First-principles data

* Sc6MnBi2 [P-62m]: PBEsol formation enthalpy -0.45 eV per atom
* Zn2SnSb2 [I4cm]: optPBE-vdW (remark: doubtful: it includes the strain energy of another functional's geometry) formation enthalpy 0.06 eV per atom